r²SCAN predicts that monoclinic Al₁₀O₁₉Si₂ [Pm, monoclinic] has an elastic constant (C44) of 84.6 GPa, an elastic constant (C55) of 68.3 GPa, an elastic constant (C66) of 58.9 GPa, an elastic constant (C15) of 9.4 GPa, an elastic constant (C25) of 12.3 GPa and an elastic constant (C35) of 23.9 GPa.
r²SCAN predicts that orthorhombic Mg-Ga-Bi compound Mg₆Ga₅Bi [Cmmm, orthorhombic] has an interband ε2 (3 eV) of 16 and an interband ε2 (5 eV) of 2.5.
r2SCAN+U predicts that Cu2CoF9 [C2/m] has a calculated least direct gap of 1.26 eV.
r2SCAN+rVV10 shifted to the HSE06 gap predicts that rhombohedral AsBrMgSr [R-3m, rhombohedral] has a calculated onset above band gap of 0.57 eV, an onset of direct absorption at 10 per μm of 3.63 eV, a direct absorption at 589 nm of 0.00 per μm and an efficiency of an ideal solar cell 0.5 μm thick by direct absorption of 3.1 %.
r²SCAN predicts that the 193Ir Mössbauer spectrum of Sc3CoIr2Sn3 [P-62m] has an isomer shift against Ir metal (Ir) of 0.49 mm/s.
r²SCAN predicts that Sc12C5N [C2/m] has an electrons per atom (filled shells, Sc 3d) of 1.7, a band centre from the Fermi level (filled shells, Sc 3d) of -1.92 eV, an electrons per atom (filled shells, C 2p) of 3.5, a band centre from the Fermi level (filled shells, C 2p) of -2.38 eV, an electrons per atom (filled shells, N 2p) of 4.3 and a band centre from the Fermi level (filled shells, N 2p) of -3.94 eV.
r2SCAN with spin–orbit coupling predicts that tetragonal CaSnSe₂ (calcium tin selenide) [P4/nmm, tetragonal] has a valence spin splitting of 0.00 meV, a valence spin splitting coefficient α of 0.00 eV Å, a conduction spin splitting of 0.00 meV and a conduction spin splitting coefficient α of 0.00 eV Å.
r²SCAN predicts that tetragonal V-Cu-Al compound VCuAl₂ [P4/mmm, tetragonal] has a states at the Fermi level per eV per atom of its element (V 3d) of 0.87, a states at the Fermi level per eV per atom of its element (Cu 3d) of 0.040 and a states at the Fermi level per eV per atom of its element (Al 3p) of 0.12.
r2SCAN+rVV10 predicts that Cu2HgGeTeSe3 [Cm] has a quadrupole coupling size (Ge) of 5.61 MHz, a highest NQR line (Ge) of 0.925 MHz, a field gradient Vzz (Te) of 40.7 ×10²¹ V/m² and a field gradient's asymmetry (Te) of 0.80.
r²SCAN predicts that hexagonal Ti [P6₃/mmc, hexagonal] has a reflectance (450 nm) of 54 %, a reflectance (550 nm) of 53 %, a reflectance (633 nm) of 55 % and a reflectance (650 nm) of 56 %.
r²SCAN predicts that Pd2Cu2Au3 [C2/m] has a states at the Fermi level per eV per atom of its element (Pd 4d) of 0.29, a states at the Fermi level per eV per atom of its element (Cu 3d) of 0.098 and a states at the Fermi level per eV per atom of its element (Au 5d) of 0.086.
r²SCAN gives monoclinic Ba-Pt-In compound BaPt₂In₂ [C2/c, monoclinic] an energy of formation of -0.8 eV/atom.
r²SCAN predicts that Hf2VAl [P4/mmm] has a resistivity times mean free path along worst axis of 25.2 ×10⁻¹⁶ Ω m² and a spin polarisation of current of -43 %.
r2SCAN+U gives monoclinic CsMo₂O₁₃P₃ [P2/c, monoclinic] a largest spin moment within a sphere of 0.43 μB and a best other order less best altermagnet of -3.6 meV per magnetic atom.
r²SCAN gives rhombohedral Dy₂Zn₁₇ a resistivity times mean free path along worst axis of 20.0 ×10⁻¹⁶ Ω m².
r²SCAN predicts that tetragonal Sr-Ag-Au-Al compound Sr₂Ag₃AuAl₄ [P-4m2, tetragonal] has a bulk modulus of 66 GPa.
r2SCAN+rVV10 predicts that monoclinic N₂S₂Sn [C2/m, monoclinic] has a mean Bader charge (Sn) of 1.70 e, a mean Bader charge (N) of -0.01 e and a mean Bader charge (S) of -0.84 e.
r2SCAN+rVV10 gives monoclinic C₆H₅BrN₂ [P2₁/c, monoclinic] a nearest neighbours (H–N) of 1.05 Å, a nearest neighbours (C–H) of 1.08 Å, a nearest neighbours (C–N) of 1.16 Å, a nearest neighbours (C–C) of 1.38 Å and a nearest neighbours (H–Br) of 2.14 Å.
r²SCAN gives tetragonal Sr-La-Y-Ru compound SrLaY₂Ru [P4/mmm, tetragonal] a quadrupole coupling size (La) of 14.2 MHz, a highest NQR line (La) of 3.04 MHz, a field gradient Vzz (Y) of -11.6 ×10²¹ V/m², a field gradient's asymmetry (Y) of 0.08, a field gradient Vzz (Ru) of 1.71 ×10²¹ V/m² and a field gradient's asymmetry (Ru) of 0.00.
r²SCAN gives monoclinic Mn₄S₃Se₂ [C2/m, monoclinic] an elastic constant (C44) of 33.0 GPa, an elastic constant (C55) of 26.4 GPa, an elastic constant (C66) of 35.0 GPa, an elastic constant (C15) of 3.0 GPa, an elastic constant (C25) of 2.7 GPa and an elastic constant (C35) of 2.4 GPa.
r2SCAN+U predicts that tetragonal RaLa₂Fe₂O₇ (radium lanthanum iron oxide) [I4/mmm, tetragonal] has a hole mass (in the ab plane) of 0.77 m_e.
r²SCAN predicts that tetragonal Ca-Cu-Al compound CaCu₂Al₂ [P4/nmm, tetragonal] has a mean Bader basin volume (Ca) of 13.9 Å³, a mean Bader basin volume (Cu) of 24.7 Å³ and a mean Bader basin volume (Al) of 12.8 Å³.
r²SCAN gives hexagonal Ba-Sr-Ga-Al compound BaSr₂Ga₂Al₃ [P6₃/mmc, hexagonal] a mean Bader basin volume (Ba) of 30.3 Å³, a mean Bader basin volume (Sr) of 20.5 Å³, a mean Bader basin volume (Ga) of 35.5 Å³ and a mean Bader basin volume (Al) of 22.4 Å³.
r²SCAN predicts that hexagonal Sr₂Ca₃Si₇ (strontium calcium silicide) [P-62m, hexagonal] has a mean Bader basin volume (Sr) of 20.7 Å³, a mean Bader basin volume (Ca) of 14.5 Å³ and a mean Bader basin volume (Si) of 28.0 Å³.